Calculated properties

Calculations on ordered KCaI2.5Br0.5 (P1) with PBEsol yield a Hill-averaged shear modulus GH of 4.32 GPa, an isotropic Young's modulus in the Voigt–Reuss–Hill (VRH) scheme of 11.74 GPa, a max. Γ phonon freq. (computed cell) of 198.4 1/cm, a mixing enthalpy with respect to R-3 KCaBr3 and R-3 KCaI3 of 2.856 meV atom⁻¹, an isotropic Poisson ratio (VRH) of 0.358 and a longitudinal sound velocity vl (polycrystalline) of 2.381 km s⁻¹.

Calculations on ordered Ga1.5Al0.5NP (Cm) with PET-OMat-S+D3(BJ) (machine-learned potential) yield a Hill-averaged shear modulus GH of 63.96 GPa, an isotropic Young's modulus in the Voigt–Reuss–Hill (VRH) scheme of 161.3 GPa, an isotropic Poisson ratio (VRH) of 0.261, a Vickers hardness (empirical model) of 9.658 GPa, a longitudinal sound velocity vl (polycrystalline) of 6.667 km s⁻¹ and a transverse acoustic velocity vT in polycrystalline form of 3.792 km s⁻¹.

With MACE-MPA-0 (machine-learned potential), we obtain for Ba2TiOS3 (Immm) a Hill-averaged shear modulus GH of 30.97 GPa, an isotropic Young's modulus in the Voigt–Reuss–Hill (VRH) scheme of 79.24 GPa, an isotropic Poisson ratio (VRH) of 0.279, a longitudinal sound velocity vl (polycrystalline) of 4.765 km s⁻¹, a transverse acoustic velocity vT in polycrystalline form of 2.636 km s⁻¹ and a Debye temperature from elastic constants of 306.8 K.

Calculations on Li2InGaTe4 (I-4) with MACE-MPA-0 (machine-learned potential) yield a Hill-averaged shear modulus GH of 12.05 GPa, an isotropic Young's modulus in the Voigt–Reuss–Hill (VRH) scheme of 31.24 GPa, a c11 of 34.01 GPa, a c12 of 18.68 GPa, a c13 of 22.17 GPa and a c33 of 38.05 GPa.

Calculations on ordered Sn0.5Ge0.5Se2 (P-42c) with PET-MAD-S 1.6 (machine-learned potential) yield a Hill-averaged shear modulus GH of 11.52 GPa, an isotropic Young's modulus in the Voigt–Reuss–Hill (VRH) scheme of 29.80 GPa, a c11 of 36.84 GPa, a c12 of 8.98 GPa, a c13 of 24.37 GPa and a c33 of 38.89 GPa.

With PBEsol, we obtain for ordered In0.2Al0.8N (I-4) a Hill-averaged shear modulus GH of 103.1 GPa, an isotropic Young's modulus in the Voigt–Reuss–Hill (VRH) scheme of 261.2 GPa, a c11 of 297.1 GPa, a c12 of 113.7 GPa and a c13 of 148.6 GPa.

Calculations on Ti6In2O (Fm-3m) with LDA yield a Hill-averaged shear modulus GH of 58.08 GPa, an isotropic Young's modulus in the Voigt–Reuss–Hill (VRH) scheme of 154.4 GPa, a c11 of 184.5 GPa, a c12 of 133.4 GPa, a c44 of 99.59 GPa and an isotropic Poisson ratio (VRH) of 0.329.

Calculations on Ni2O4Pd (Cmmm) with SevenNet-0 (machine-learned potential) (remark: not the ground state) yield a Hill-averaged shear modulus GH of 41.13 GPa, an isotropic Young's modulus in the Voigt–Reuss–Hill (VRH) scheme of 113.2 GPa, a max. Γ phonon freq. (computed cell) of 524.0 1/cm, an isotropic Poisson ratio (VRH) of 0.376, a longitudinal sound velocity vl (polycrystalline) of 5.764 km s⁻¹ and a transverse acoustic velocity vT in polycrystalline form of 2.573 km s⁻¹.

With PET-MAD-S 1.6 (machine-learned potential), we obtain for Ge2LaPdZn (I-4m2) a Hill-averaged shear modulus GH of 38.29 GPa, an isotropic Young's modulus in the Voigt–Reuss–Hill (VRH) scheme of 100.1 GPa, a c11 of 151.3 GPa, a c12 of 40.93 GPa, a c13 of 66.36 GPa and a c33 of 127.4 GPa.

With PET-OMat-S+D3(BJ) (machine-learned potential), we obtain for PtS6Se2Sn3 (P3m1) a Hill-averaged shear modulus GH of 22.57 GPa, an isotropic Young's modulus in the Voigt–Reuss–Hill (VRH) scheme of 56.87 GPa, a c11 of 127.7 GPa, a c12 of 39.74 GPa, a c13 of 17.36 GPa and a c33 of 33.52 GPa.

With GFN1-xTB (tight binding), we obtain for ordered Sn0.25Si0.625Ge0.125 (Pm) a Hill-averaged shear modulus GH of 30.75 GPa, an isotropic Young's modulus in the Voigt–Reuss–Hill (VRH) scheme of 81.63 GPa, a max. Γ phonon freq. (computed cell) of 474.3 1/cm, a mixing enthalpy with respect to Pmn21 SnGe3 and Pmn21 SnSi3 of -64.62 meV atom⁻¹, an isotropic Poisson ratio (VRH) of 0.328 and a Vickers hardness (empirical model) of 4.643 GPa.

With MACE-MPA-0 (machine-learned potential), we obtain for O2TeY2 (P-3m1) a Hill-averaged shear modulus GH of 44.07 GPa, an isotropic Young's modulus in the Voigt–Reuss–Hill (VRH) scheme of 110.6 GPa, a c11 of 130.8 GPa, a c12 of 52.40 GPa, a c13 of 42.03 GPa and a c33 of 141.3 GPa.

With PET-MAD-S 1.6 (machine-learned potential), we obtain for Ag2Ga2LaMg (P-3m1) a Hill-averaged shear modulus GH of 26.83 GPa, an isotropic Young's modulus in the Voigt–Reuss–Hill (VRH) scheme of 71.37 GPa, a c11 of 125.6 GPa, a c12 of 55.93 GPa, a c13 of 42.03 GPa and a c33 of 103.9 GPa.

With PET-OMAD-S (machine-learned potential), we obtain for AlBi3Ga2 (Pmm2) a Hill-averaged shear modulus GH of 18.06 GPa, an isotropic Young's modulus in the Voigt–Reuss–Hill (VRH) scheme of 47.14 GPa, an isotropic Poisson ratio (VRH) of 0.305, a longitudinal sound velocity vl (polycrystalline) of 3.055 km s⁻¹, a transverse acoustic velocity vT in polycrystalline form of 1.618 km s⁻¹ and a Debye temperature from elastic constants of 169.9 K.

With r2SCAN, we obtain for Lu2Se3 (C2/m) a Hill-averaged shear modulus GH of 34.21 GPa, an isotropic Young's modulus in the Voigt–Reuss–Hill (VRH) scheme of 83.04 GPa, an isotropic Poisson ratio (VRH) of 0.214, a longitudinal sound velocity vl (polycrystalline) of 3.610 km s⁻¹ and a transverse acoustic velocity vT in polycrystalline form of 2.178 km s⁻¹.

Calculations on ordered Mg0.5Cd0.5SiAs2 (I-4) with PET-OMAD-S (machine-learned potential) yield a Hill-averaged shear modulus GH of 26.47 GPa, an isotropic Young's modulus in the Voigt–Reuss–Hill (VRH) scheme of 69.61 GPa, a max. Γ phonon freq. (computed cell) of 382.3 1/cm, a mixing enthalpy with respect to I-42d MgSiAs2 and I-42d CdSiAs2 of -1.191 meV atom⁻¹, an isotropic Poisson ratio (VRH) of 0.315 and a longitudinal sound velocity vl (polycrystalline) of 4.749 km s⁻¹.